| crystal | case | method | remark | electron-impact total ionization cross section (TICS) at 8 eV [Å²] | electron-impact total ionization cross section (TICS) at 10 eV [Å²] | electron-impact total ionization cross section (TICS) at 12 eV [Å²] | electron-impact total ionization cross section (TICS) at 15 eV [Å²] | electron-impact total ionization cross section (TICS) at 20 eV [Å²] | electron-impact total ionization cross section (TICS) at 30 eV [Å²] |
|---|---|---|---|---|---|---|---|---|---|
| gaseous GaMe(O2CH) | name: (formato)(methyl)gallium | binary-encounter-Bethe (BEB) theory on Hartree-Fock orbitals with an ωB97M-V threshold | not checked against measurements | 0.0155 | 0.282 | 0.556 | 1.23 | 3.14 | 6.22 |
| gaseous Rh(C5Me5) | name: (pentamethylcyclopentadienyl)rhodium | binary-encounter-Bethe (BEB) theory on Hartree-Fock orbitals with an ωB97M-V threshold | not checked against measurements; Hartree-Fock's electronic state may differ from DFT's | 0.959 | 2.17 | 3.56 | 6.39 | 13.0 | 22.2 |